First-principles data

Calculations on tetragonal Cu₂KSe₂ (space group I4/mmm) with GGA-PBEsol yield a product of resistivity and electron mean free path along the c direction of 95.87 10⁻¹⁶ Ω m². With GGA-PBEsol, we obtain for AgCuIn2 (space group P3m1) a product of resistivity and electron mean free path along the c direction of 10.35 10⁻¹⁶ Ω m².